Q: What does DFT (r2SCAN) give for trigonal PdF3 (space group P321, #150) (at T = 300 K)?
A: The a-axis lattice thermal conductivity is 1.6 W m⁻¹ K⁻¹, the lattice thermal conductivity along the b axis is 1.6 W m⁻¹ K⁻¹ and the κ_lat (c axis) is 2.8 W m⁻¹ K⁻¹.

Q: What does r2SCAN+rVV10 give for tetragonal SrThP2S8 (space group P4_2/mbc, #135) (at T = 600 K)?
A: The κL is 0.94 W m⁻¹ K⁻¹, the monoisotopic lattice thermal conductivity is 0.94 W m⁻¹ K⁻¹, the κ_lat (grain size 100 nm) is 0.69 W m⁻¹ K⁻¹, the lattice component of thermal diffusivity is 0.58 mm²/s, the CV is 1.61 MJ/(m³ K) and the mode-heat-capacity-weighted average anharmonic linewidth as a percentage of frequency is 4.7.

Q: What does DFT (r2SCAN) give for MgSiO3 perovskite (at T = 600 K)?
A: The a-axis lattice thermal conductivity is 7.4 W m⁻¹ K⁻¹, the lattice thermal conductivity along the b axis is 7.8 W m⁻¹ K⁻¹ and the κ_lat (c axis) is 7.8 W m⁻¹ K⁻¹.

Task: estimate the DFT (r2SCAN) result for CuMg4O5 (space group C2/m) (at 300 K).
Answer: a-axis lattice thermal conductivity 15 W m⁻¹ K⁻¹, lattice thermal conductivity along the b axis 18 W m⁻¹ K⁻¹ and κ_lat (c axis) 19 W m⁻¹ K⁻¹